Simulation summary

| compound | symmetry | system | functional | result |
|---|---|---|---|---|
| monoclinic C1 Cu1 Li1 O3 | P2_1/c, no. 14 | substitutional magnesium on the lithium site (MgLi) | r2SCAN with HSE06 band edges | transition level above valence band (+1/-1) 2.41 eV; transition level below conduction band (+1/-1) 1.16 eV |
| orthorhombic Cu1 Fe1 O5 P1 | Pnma, no. 62 | neutral oxygen vacancy (VO), Wyckoff 4c, x = 0.42, y = 0.25, z = 0.37, oxygen-rich | r2SCAN+U | formation energy 3.34 eV |
| orthorhombic calcium orthogermanate | Pnma, no. 62 | substitutional antimony on the germanium site (SbGe) | HSE | transition level above valence band (+1/0) 3.59 eV; transition level below conduction band (+1/0) 1.90 eV; transition level above valence band (0/-1) 4.02 eV; transition level below conduction band (0/-1) 1.48 eV |
| rhombohedral barium hexafluoroiridate(IV) | R-3, no. 148 | neutral fluorine vacancy (VF), F-rich limit | r²SCAN | unrelaxed formation energy 4.40 eV; change of net moment -1 μB |
| Ba0.214Sr1.786In2O5 | Ima2, no. 46 | random alloy | r²SCAN | mixing energy 1.1 meV/atom; interaction parameter 0.052 eV per shared site; density 5.80 g/cm³; volume above Vegard's law 0.0 % |
| trigonal La1 Nb7 O19 | P321, no. 150 | (10-10) surface plane, terminated by 2 O, with O and 3 O beneath | r²SCAN | filled surface states above valence top 0.20 eV; tensile surface stress averaged over directions 2.9 N/m |
| Co6GaAl5 | Cmmm | (021) surface, ending in Al over Co, Al, Co, Al, Co, Al, Co and Al | r²SCAN | work function 4.44 eV |
| monoclinic ZrO2 | P21/c | F on O's site next to Mg on Zr's site | HSE | metastable transition level above valence band (0/-1) 0.75 eV; metastable transition level below conduction band (0/-1) 4.45 eV |
| monoclinic Mg3 S1 Se2 | Cc, no. 9 | selenium-on-sulfur antisite defect (SeS), under the most favorable growth conditions for the defect | r2SCAN+rVV10 with HSE06 band edges | formation energy with Fermi level at valence band top (charge 0) -0.07 eV |
| chalcopyrite MgSnAs2 | - | (001) surface plane, terminated by a half-occupied layer of As, with MgSn beneath, from the bulk band edges | r2SCAN+rVV10 | ionization energy 5.37 eV |
| monoclinic S12 V7 | C2/m, no. 12 | - | r2SCAN+rVV10 | magnetic moment 0.00 μB per atom |
| orthorhombic ordered BaSe0.8S0.2 | Immm, no. 71 | (001) surface plane, terminated by a half-occupied layer of BaS, with BaSe beneath, from the bulk band edges | HSE | electron affinity 1.81 eV |